PBEsol gives Cl incorporated on the Se sublattice in RbAg$_{3}$Se$_{2}$ [P$\bar{3}$m1, No. 164] (on 1 of 12 sublattice sites) a ΔE$_{sub}$ of 0.7 eV. HSE06 gives Ge incorporated on the Si sublattice (site 7 of 8) in RuCoNi$_{6}$Si$_{8}$ [Pm, No. 6] (on 1 of 16 sublattice sites) a ΔE$_{sub}$ of 0.6 eV.